DFT results

clean TiN(100), surface Ti atom (bonded to 5 N, and to O of the adsorbate; 0.2 Å above the adsorbate-free surface's top heavy atom) beside the adsorbed product of the step H2O → OH* + H* (H2O dissociates at a bond to H), coverage 0.86 per nm² by PBEsol ΔSCF on r²SCAN+rVV10 geometries (remark: its lab check passed, but had no case like this; its calibration, in a metal, may not carry over; the product may have lower forms) → BE(Ti 2p3/2) relative to the Fermi edge with single-line experimental calibration 455.49 eV